Calculated properties

When an O atom (bonded to 1 In and 3 Zn; 3.36 Å from the defect) at an O vacancy (charge 0; the missing O was bonded to 4 Zn; nearest metals Zn at 1.2 Å, Zn at 1.5 Å, Zn at 2.6 Å, Zn at 3.0 Å and Zn at 3.0 Å) in amorphous In-Zn oxide (In:Zn = 1:3) is calculated with HSE06 on r²SCAN geometries (remark: such values missed their lab check; a learned potential made the glass; it may ionize in a larger cell; includes a lasting rearrangement of the glass), the electric quadrupole coupling constant C_Q of the O-17 nucleus is -3.53 MHz.
When the recoil ejection of GaF from the surface of reconstructed OH-terminated amorphous InGaZnO4 surface after OH-to-F exchange at 6.9 nm⁻² (kick along the outward normal to the group GaF as a whole with ligands that it shared with its neighbours, which has 3 Ga-O, 1 Ga-F and 1 F-In bonds to the surface and whose Ga lies 1.70 Å below the highest atom, 1.16 nm² cell at 0 K, one trajectory after a recoil of 14.17 eV) is calculated with r²SCAN molecular dynamics (remark: a learned potential made the glass), the increase in potential energy at t = 9.58 fs is 1.82 eV, the increase in potential energy at t = 20.52 fs is 3.67 eV, the increase in potential energy at t = 32.73 fs is 5.71 eV, the increase in potential energy at t = 46.6 fs is 7.06 eV, the increase in potential energy at t = 61.71 fs is 7.97 eV and the increase in potential energy at t = 78.16 fs is 9.26 eV.
We ran rev-vdW-DF2//r²SCAN+rVV10 on the reaction SiH2Cl2(g) → SiH2Cl* + Cl* (dissociative adsorption; SiH2Cl goes to the Al rest atom and Cl to the Al adatom) at an adatom and the nearest rest atom (bare Al and bare Al) on clean Al-adatom-reconstructed AlN(0001)-2×2 (calculated in a cell of 1.00 square nanometers) (remark: not checked against measurements) and found that its ΔE from isolated reactants to the product in its lowest-energy configuration found is -2.50 eV.
When a bilayer of ZrSSe (S-Zr-Se from the bottom) with its upper layer shifted 5/6 of the cell's long diagonal from AbC CbA stacking (sites lettered from the bottom, anions in capitals, AbC AcB is at 1/3) is calculated with r²SCAN+rVV10 (remark: not checked against measurements), the energy measured from that of the AbC AcB stacking sequence is 37.36 meV per unit cell, the vdW gap d_vdW (atomic plane to atomic plane) is 3.407 Å and the out-of-plane potential difference (top minus bottom, in vacuum) is -158.2 mV.
When the reaction AlH3(N(CH3)3)* → AlH3* + N(CH3)3* on Al-terminated γ-TiAl(110) precovered with 3.7 CH3CH(CH3)O per nm² (1.37 nm² cell) is calculated with optB88-vdW//rev-vdW-DF2 (remark: the same calculation in rev-vdW-DF2 missed its lab check on clean surfaces' barriers; the layer rearranges into a higher form than its reference, and a lower one may exist; it may split as it lands; the search may have missed a lower arrangement of the layer; the barrier may be far too high, as the top wasn't joined to the reactant; no saddle, as the path falls straight to the products), the proposed-path barrier height above the adsorbed initial state is 0.83 eV.
When substitutional Ga on the W site in amorphous W2C (arithmetic mean over sites) is calculated with r2SCAN meta-GGA (remark: a learned potential made the glass), the Bader charge of Ga is 0.33 e, the Ga Bader volume is 12.3 Å^3, the μ(Ga) is 0 μB and the first-neighbour distance of the Ga atom is 2.25 Å.
When a Ga atom (bonded to 4 O; 2.99 Å from the defect) at an O vacancy holding one H (charge +1; as H on metal; the missing O was bonded to 4 Ga; nearest metals Ga at 1.9 Å, Ga at 2.1 Å, Ga at 2.5 Å, Ga at 2.7 Å and Ga at 3.0 Å) in amorphous In-Ga oxide (In:Ga = 1:5) is calculated with r2SCAN meta-GGA (remark: such values missed their lab check; a learned potential made the glass; the structure isn't a minimum in HSE06; includes a lasting rearrangement of the glass), the ⁷¹Ga quadrupole coupling constant (C_Q) is 19.5 MHz and the electric-field-gradient (EFG) asymmetry η is 0.56.
When MoO2(ads) → MoO(ads) + O(ads) on Mo3Si(110) (Si termination, Si precoverage 14.8 nm⁻²) (1.35 nm² of surface per periodic cell) is calculated with optB88-vdW//rev-vdW-DF2 (remark: the same calculation in rev-vdW-DF2 missed its lab check on clean surfaces' barriers; the surface itself rearranges; an adsorbed state may be short-lived; the layer has a lower arrangement that the search missed; the saddle has no imaginary mode on a rigid slab; a lower path, on which other bonds change too, may exist; the barrier may be too low, as DFT didn't follow the whole path), the reverse barrier height, E_b,rev, from products at infinite separation on the surface is 1.50 eV.
When vacancy-assisted Ni migration in niobium disilicide in P6_222 (replacing niobium, with a niobium-site vacancy as its partner) is calculated with optB86b-vdW on r²SCAN geometries (remark: not checked against measurements; an upper bound; activation energies built on it missed their lab check), the migration barrier E_m (∥ [001]) is 4.40 eV, the upper bound on the 3D migration barrier is 4.53 eV and the highest saddle-point energy for solute jumps, relative to the most stable solute–vacancy pair is 2.42 eV.
We ran r2SCAN meta-GGA on vacancy-assisted Nb migration in pentatitanium trisilicide in P6_3/mcm (substitutional on the Ti site, paired with a Ti vacancy, chemical potentials limited by the elemental phases or spontaneous vacancy formation, competing compounds neglected) (remark: this method missed its lab check; diffusion in real samples may be far faster) and found that its diffusion activation energy at the equilibrium vacancy concentration under Ti-rich conditions is 6.01 eV and its diffusion activation energy at the equilibrium vacancy concentration under Si-rich conditions is 4.71 eV.
When SnS-structured monolayer SnSiSSe with Si and S uppermost and Sn and Se lowermost (uniform ferroelectric switching at fixed lattice constants, s = path length over every atom) is calculated with r²SCAN+rVV10 (remark: not checked against measurements), the cation off-centring along the armchair axis at path coordinate s = 2.35 Å is -0.46 Å, the cation off-centring along the armchair axis at path coordinate s = 2.68 Å is -0.60 Å and the cation off-centring along the armchair axis at path coordinate s = 3.03 Å is -0.75 Å.
When gaseous GeCl(OH)3 (name: chlorotrihydroxygermane) is calculated with binary-encounter-Bethe (BEB) theory on G0W0 levels//ωB97X-D3(BJ) (remark: not checked against measurements), the total electron-impact ionization cross section Q_ion(200 eV) is 9.64 Å², the total electron-impact ionization cross section Q_ion(500 eV) is 5.84 Å² and the total electron-impact ionization cross section Q_ion(1000 eV) is 3.58 Å².
We ran r²SCAN+rVV10 on the band of the N-H stretch of hydrogen-bonded NH2 bonded to Hf and Si (the higher in wavenumber of 2 such; one mode per cell) at the reacting site before the step N-HfCl2(NH2)* + NH3 → N-HfCl(NH2)2* + HCl (earlier: HfCl4 binds at N-H and loses Cl as HCl, then NH3 replaces the grafted group's Cl with NH2, releasing HCl) on β-Si3N4(0001) with NH2 and NH coverages of 6.0 and 6.0 nm⁻² (cell covering 1.5 square nanometres) (remark: such values missed their lab check in r2SCAN+rVV10) and found that its harmonic normal-mode frequency is 3365 cm^-1 and its harmonic frequency of the deuterated isotopologue (D replacing H) is 2442 cm^-1.
When a Ga atom (with a share of the trapped electrons; neighbours O at 1.93, 1.95 and 1.99 Å; nearest metal Zn at 2.51 Å; 1.77 Å from the defect) at an O vacancy with one H 3.9 Å away (charge -1; as H on metal; the missing O was bonded to 1 In, 2 Ga and 1 Zn; the metals nearest to the vacant site are Zn at 1.5 Å, Ga at 1.8 Å, Ga at 2.1 Å, Zn at 2.6 Å and In at 3.6 Å) in amorphous In-Ga-Zn oxide (In:Ga:Zn = 2:3:1) is calculated with r2SCAN meta-GGA (remark: not checked against measurements; a learned potential made the glass; metals trap two of the electrons, and in HSE06 such forms are almost never as stable as charge +1; without the cell's charged background, about 0.2 eV higher per unit of positive charge; with the core hole its sign may differ), the initial-state Ga 1s core-level binding energy shift relative to the Ga average in the defect-free film is -0.44 eV and the defect-induced initial-state shift in the Ga 1s binding energy of the same atom is -0.55 eV.
We ran rev-vdW-DF2//r²SCAN+rVV10 on the reaction O-H* + SiMe2(OMe)2 → O-SiMe2(OMe)* + MeOH (first ligand exchange) on hydroxylated α-Al2O3(0001) surface bearing 15.3 bridging OH per nm² (calculated in a cell of 1.37 square nanometers) (remark: r2SCAN+rVV10 missed its lab check on barriers; a higher saddle may lie on the way) and found that its intrinsic activation energy (adsorbed state to transition state) is 1.24 eV, its E_TS relative to the separated reactants is 0.48 eV, its back-reaction barrier from the surface-bound products is 1.24 eV and its overall barrier height including desorption, max(E_j − E_i) over all states i and later states j is 1.24 eV.
We ran rev-vdW-DF2 on an ordered monolayer of the amine C8H19N (R-NH2 → RNH2*, R = octyl) on bare monoclinic ZrO2(001) (2.48 molecules per nm², 2 per cell) (remark: this kind of calculation missed its lab check; such tilts were far too large; includes a rearrangement of the surface) and found that its average chain tilt angle with respect to the surface normal is 64.5 deg.
We ran TASK on r²SCAN geometries on P-4m2 GaAlAs2 with 6.8×10²⁰ Si atoms/cm³ occupying 3.12% of the As positions (ordered alloy supercell, periodic charge-neutral doping, pristine r2SCAN lattice constants, SOC not included) (remark: not checked against measurements) and found that its free-hole count per dopant is 1.
When an O atom (bonded to 2 Si at 1.62 to 1.64 Å with an angle of 114°; 2.5 Å from the defect's centre; 4.4 Å into the amorphous SiO2 from the interface) at an O vacancy (charge 0; 5.7 Å into the amorphous SiO2 from the interface) in a stack of o-Hf0.5Zr0.5O2(100) on a-SiO2 is calculated with r²SCAN ΔSCF on HSE06 geometries (remark: atoms' shifts narrowly missed their lab check; one small model of the interface; the alloy is an ordered stand-in), the O 1s core-level shift relative to the same atom in the defect-free structure is -0.36 eV.
When one impact of a neutral 25 eV H atom on amorphous SiO2 with Si-CH3 at a density of 4.1 nm⁻² (incident along the normal, aimed at a point 0.1 Å from the highest Si atom, on a line that passes 1.28 Å from H 1.7 Å above the top and 1.40 Å from C 0.8 Å above the top, slab at 0 K, at the moment of the greatest force on the projectile) is calculated with RPBE on r²SCAN geometries (remark: not checked against measurements; the pseudopotentials make the closest collision's repulsion too low; one trajectory, not a mean; a learned potential made the glass), the potential energy with respect to the substrate at rest and the projectile at infinite separation is 23.65 eV.
We ran binary-encounter-Bethe (BEB) theory on G0W0 levels//ωB97X-D3(BJ) on gaseous P(NH2) (name: amidophosphorus) (remark: not checked against measurements; a ground state's spin is unsure) and found that its E(σ_max) for electron-impact ionization is 63 eV.
We ran r²SCAN+rVV10 on one Ar atom in amorphous phase of Na2Si2O5 (at rest in the deepest energy well of a single cell, centered 2.35 Å from the closest atom of the undisturbed matrix, with a closest contact of 2.73 Å between Ar and Na) (remark: a learned potential made the glass) and found that its harmonic vibrational frequency of the guest's highest mode with the glass atoms frozen is 160 cm^-1, its 2nd highest harmonic frequency of the guest (host atoms fixed) is 130 cm^-1 and its 3rd highest harmonic frequency of the guest (host atoms fixed) is 90 cm^-1.
We ran r²SCAN+rVV10//rev-vdW-DF2 on the reaction SiBr3* → SiBr2* + Br* on Si-terminated HfSi(210) (axes b < c < a) (remark: the same calculation in rev-vdW-DF2 missed its lab check) and found that its forward barrier E_a,fwd, referenced to the adsorbed reactant is 0.08 eV.
When the third transition state in the aqueous cleavage of the Si-O bond of SiF3-OGa(OH)2(H2O) (a cluster model of a silicate of Ga) by OH⁻ (3 further explicit waters, etchant at 1 mol/L, associative path; at this point: H transfer) is calculated with B3LYP-D4/C-PCM, the Si–O distance to the leaving group is 1.676 Å and the unsigned wavenumber of the imaginary mode is 595 cm^-1.
When vanadium (V, which isn't a vacancy) on Si's site next to interstitial H in 4H-SiC in P63mc (4H polytype, charge -1, spin 1/2, on the hexagonal site of Si, about Cs symmetry, nucleus: Si with 4 C at 1.85 to 1.89 Å, 3.09 Å from the atom with the most spin, mean of 2 alike) is calculated with r²SCAN on HSE06 geometries (remark: the isotropic part lacks core polarization), the isotropic hyperfine interaction with the ²⁹Si nucleus is -19.3 MHz and the anisotropic HF interaction constant b for ²⁹Si (defined by A∥ = a + 2b) is -1.16 MHz.
When gas-phase ligand exchange between RhCl(CO)2 and In(CH3)3 to form Rh(CH3)(CO)2 and In(CH3)2Cl is calculated with collision theory for hard spheres 5 Å across (remark: not checked against measurements; no saddle was found, and the real rate may be far lower; one step's saddle wasn't found in DFT; the pair may be trapped as a complex), the decadic logarithm of an upper limit on the reaction rate constant in cm³ per molecule per second at 100 °C in the high-pressure limit is -9.6, the decadic logarithm of an upper limit on the reaction rate constant in cm³ per molecule per second at 200 °C in the high-pressure limit is -9.6, the decadic logarithm of an upper limit on the reaction rate constant in cm³ per molecule per second at 300 °C in the high-pressure limit is -9.5 and the decadic logarithm of an upper limit on the reaction rate constant in cm³ per molecule per second at 400 °C in the high-pressure limit is -9.5.
When Ba on Hf's site next to a vacancy of O in monoclinic HfO2 in P21/c (charge -1, spin 1/2, on the O site with 3 Hf at a mean 2.08 Å, about C1 symmetry, nucleus: Ba with 8 O at 2.38 to 3.37 Å, part of the defect, 3.54 Å from the atom with the most spin) is calculated with DD-PBE0 on HSE06 geometries (remark: the isotropic part lacks core polarization), the isotropic ¹³⁷Ba hyperfine coupling a is 453 MHz and the anisotropic ¹³⁷Ba hyperfine parameter b (A∥ = a + 2b) is 46.8 MHz.
We ran HSE06 on r²SCAN geometries on an In atom (bonded to 5 O; 2.67 Å from the defect) at interstitial H (charge -1; as a hydroxyl; nearest metals Zn at 2.7 Å, In at 2.7 Å, Zn at 2.8 Å, Zn at 3.1 Å and Zn at 3.1 Å) in non-crystalline In-Zn oxide of metal composition In:Zn = 1:2 (remark: such values missed their lab check, which had only other elements; a learned potential made the glass; it may ionize in a larger cell; metals trap two of the electrons, and in HSE06 such forms are almost never as stable as charge +1; includes a lasting rearrangement of the glass) and found that its ¹¹⁵In quadrupolar coupling constant C_Q is 376 MHz.
When zinc blende ZnO with Ti on 4.17% of the cation sites and compensating vacancies on 4.17% of the cation sites (stress-free, one quasi-random Zn44Ti2O48 cell) is calculated with HSE06 on r²SCAN+rVV10 geometries (remark: not checked against measurements), the VBM relative to wurtzite, aligned at the anions is 0.08 eV and the lowest unoccupied level relative to that of the wurtzite phase, aligned at the anions is -0.13 eV.
When an O vacancy near the interface of amorphous Y2O3 on amorphous SiO2 (1.7 Å into the amorphous Y2O3 from interface 1, at a site bonded to 4 Y, Fermi level at the VBM of amorphous Y2O3, against O2 molecules) is calculated with r2SCAN meta-GGA (remark: one site in one model; not checked against measurements), the formation energy of the defect with charge q = +1 is 3.35 eV and the formation energy of the defect with charge q = 0 is 6.63 eV.
When a Zn atom (with a share of the trapped electrons; neighbours O at 1.94 and 2.06 Å; nearest metal Zn at 2.43 Å; 2.04 Å from the defect) at interstitial H (charge -1; as a hydroxyl; nearest metals Zn at 2.0 Å, Zn at 2.3 Å, Zn at 2.5 Å, Zn at 2.5 Å and Zn at 2.8 Å) in non-crystalline In-Zn oxide of metal composition In:Zn = 1:5 is calculated with HSE06 ΔSCF on r²SCAN geometries (remark: not checked against measurements; a learned potential made the glass; it may ionize in a larger cell; metals trap two of the electrons, and in HSE06 such forms are almost never as stable as charge +1; without the cell's charged background, about 0.2 eV higher per unit of positive charge), the core-electron binding energy shift ΔCEBE of Zn 2p from the Zn mean in the defect-free film is 0.40 eV.
When the transition state in the aqueous cleavage of the Si-Si bond of SiH2-SiH2 in the ring SiH2(SiH2)4 (a cluster model of amorphous silicon) by HF (3 further explicit waters, etchant at 1 mol/L, direct path with no adduct; at this point: Si-F forms, Si-Si breaks and 4 H transfers) is calculated with B3LYP-D4/C-PCM, the Si-Si bond distance (bond to the leaving group) is 3.311 Å, the unsigned wavenumber of the imaginary mode is 53 cm^-1, the length of the forming Si–F bond is 1.679 Å and the bond angle between the attacking and departing groups is 174 deg.
When an O atom (bonded to 2 In and 1 Ga; 3.05 Å from the defect) at an O vacancy holding one H (charge +1; as H on metal; the missing O was bonded to 2 In and 1 Ga; nearest metals In at 1.9 Å, In at 2.1 Å, Ga at 2.7 Å, Ga at 3.1 Å and Ga at 3.4 Å) in amorphous InGaZnO_x (In/Ga/Zn molar ratio 3/2/1) is calculated with HSE06 on r²SCAN geometries (remark: such values missed their lab check; a learned potential made the glass), the electric quadrupole coupling constant C_Q of the O-17 nucleus is 4.80 MHz.